First-principles data

Compound & Space group & Functional & Result \\
\hline
Sc₃HfIr₂ & Pmc2₁ & r2SCAN meta-GGA & interband imaginary permittivity ε″ at 3 eV 14; interband imaginary permittivity ε″ at 5 eV 12 \\
RbRa₂IrO₆ & P2₁/c & r2SCAN meta-GGA & closest Ir–O contact distance 1.90 angstrom; closest Rb–O contact distance 2.67 angstrom; closest Ra–O contact distance 2.72 angstrom \\
MnRuGe & P-62m & r2SCAN meta-GGA & ħω_p 2.96 eV; rms electron group velocity at E_F 3.82 ×10⁵ m/s; figure of merit ρ_0λ 24.0 ×10⁻¹⁶ Ω m²; smallest principal plasma frequency 2.29 eV; ω_p,max 3.98 eV; ρλ product along the best axis 14.7 ×10⁻¹⁶ Ω m² \\
MgAg₈ & I4/mmm & r2SCAN meta-GGA & 450 nm reflectance 90 %; 550 nm reflectance 95 %; 633 nm reflectance 96 %; 650 nm reflectance 96 % \\
CoAs₂O₄ & P4₂/m & r²SCAN+U & m*_DOS (electrons) 1.6 m_e; effective density of states in the conduction band at 300 K 5e+19 cm^-3; E(next same-spin CB) − E(lowest CB) 0.18 eV; hole effective mass 14 m_e; hole density-of-states effective mass 17 m_e; effective density of states for holes at T = 300 K 1.8e+21 cm^-3 \\
Rb₃Ca(AsO₄)₂ & C2/m & r²SCAN shifted to the HSE06 gap & n_∞ 1.75; high-frequency dielectric constant 3.08; index of refraction n for 589 nm light 1.91; static electronic birefringence 0.314; birefringence Δn at 589 nm 0.653; absorption threshold for vertical transitions at α = 1 μm⁻¹ 2.57 eV \\
LaCo₆Ga₆ & Immm & r2SCAN meta-GGA & formation enthalpy -0.3 eV/atom \\
ordered CuGa₀.₇₅Al₀.₂₅Se₂ & P1 & GW (G0W0 from r²SCAN) & Z_VBM 0.71; quasiparticle residue at the bottom of the conduction band 0.78 \\
NaBaAsS₃ & P2₁/c & r²SCAN+rVV10 & volume 26 Å^3/atom \\
Mn₂Pd₈As & Immm & r2SCAN meta-GGA & volume 15 Å^3/atom \\
SrCoRuO₅ & C2/c & r²SCAN+U shifted to the HSE06 gap & refractive index at 33° from [001] at a wavelength of 589 nm 2.86; refractive index for 589 nm light polarised parallel to the b-axis 3.01; n (λ = 589 nm, E at 55° to a) 3.10 \\
Y₃VO₆ & R-3 & HSE06 hybrid DFT & calculated minimum direct band gap 3.11 eV \\
Ba₃RuN₃ & Cmcm & r2SCAN meta-GGA & volume 21 Å^3/atom \\
SrCu₃Sn₂ & C2/m & r2SCAN meta-GGA & interband imaginary permittivity ε″ at 3 eV 12; interband imaginary permittivity ε″ at 5 eV 5.8 \\
NaTl₂Rh₃O₈ & R3m & HSE06 hybrid DFT & calculated E_g 0.7 eV \\
CaSc2Se3 & Immm & r2SCAN meta-GGA & average Ca Bader charge 1.41 e; average Sc Bader charge 1.61 e; average Se Bader charge -1.54 e \\
YBr₂F & Immm & r²SCAN+rVV10 shifted to the HSE06 gap & absorption threshold for vertical transitions at α = 1 μm⁻¹ 5.20 eV; calculated onset–gap separation (E_onset − E_gap) 0.45 eV; absorption threshold for vertical transitions at α = 10 μm⁻¹ 5.51 eV; α_dir(589 nm) 0.00 per μm; photovoltaic efficiency limit of a 0.5 μm film from direct optical transitions 0.0 % \\
CaLa₂Mg & P4/mmm & r2SCAN meta-GGA & closest La–Mg contact distance 3.42 angstrom; closest Ca–La contact distance 3.83 angstrom \\
MgRhSn₄ & I4/mcm & r2SCAN meta-GGA & ε′(633 nm) -3.8; imaginary dielectric function ε_2(633 nm) 27 \\
Ag₂Mn₂AlS₆ & C2/m & r2SCAN meta-GGA & silver 4d occupation number per atom 9.8; barycentre of the filled part of the Ag 4d band referenced to the Fermi energy -3.68 eV; manganese 3d occupation number per atom 5.2; barycentre of the filled part of the Mn 3d band referenced to the Fermi energy -3.59 eV; aluminum 3p occupation number per atom 1.7; sulfur 3p occupation number per atom 4.8 \\
ordered Cs₀.₂₅Rb₀.₇₅Cl & Pm-3m & r²SCAN+rVV10 & ΔE(VB1–VB2) 0.00 eV \\
MgScHfS₄ & Imma & HSE06 hybrid DFT & calculated E_g 0.0 eV \\
Ba₃ZrOs₂O₉ & P6₃/mmc & r2SCAN meta-GGA & volume 14 Å^3/atom \\
BaMgP & P4/nmm & r²SCAN+rVV10 & Bader volume averaged over Ba sites 43.4 Å3; Bader volume averaged over Mg sites 6.2 Å3; Bader volume averaged over P sites 40.3 Å3 \\
SrAg2HfF8 & Pmmm & r2SCAN meta-GGA & calculated minimum direct band gap 2.94 eV; calculated band-gap energy (incl. SOC) 2.82 eV \\
HfIr₂ & I4₁/amd & r2SCAN meta-GGA & unscreened plasma energy of the conduction electrons 4.83 eV; smallest principal Drude plasma energy ħω_p 2.99 eV; lowest plasmon energy ħω_pl 14.62 eV; solar absorptance of an opaque sample 43 %; visible light transmittance of a 10 nm film 18 %; spectral width of the hyperbolic regime 0.00 eV \\
Au₄Sn & C2/m & r2SCAN meta-GGA & 450 nm reflectance 65 %; 550 nm reflectance 75 %; 633 nm reflectance 77 %; 650 nm reflectance 78 % \\
VAl₁₄ & P4₂/mnm & r2SCAN meta-GGA & calculated E_g 0.0 eV \\
Co₄Ga & I4/m & r2SCAN meta-GGA & PDOS(E_F) of cobalt 3d orbitals per eV per atom of Co 0.72; PDOS(E_F) of gallium 4s orbitals per eV per atom of Ga 0.052; PDOS(E_F) of gallium 4p orbitals per eV per atom of Ga 0.22 \\
BaGaON & Pca2₁ & r2SCAN meta-GGA & barium 5p occupation number per atom 5.9; centroid of the occupied Ba 5p PDOS (E_VBM = 0) -12.57 eV; gallium 4s occupation number per atom 0.7; centroid of the occupied Ga 4s PDOS (E_VBM = 0) -7.44 eV; gallium 4p occupation number per atom 1.0; centroid of the occupied Ga 4p PDOS (E_VBM = 0) -3.47 eV \\
rubidium diuranate (Rb₂U₂O₇) & P2₁/c & r2SCAN meta-GGA & rubidium 4p occupation number per atom 6.0; centroid of the occupied Rb 4p PDOS (E_VBM = 0) -9.16 eV; uranium 6d occupation number per atom 1.7; centroid of the occupied U 6d PDOS (E_VBM = 0) -3.32 eV; uranium 5f occupation number per atom 2.5; centroid of the occupied U 5f PDOS (E_VBM = 0) -1.96 eV \\
Sr₂Pd₂Au & Immm & r2SCAN meta-GGA & volume 24 Å^3/atom \\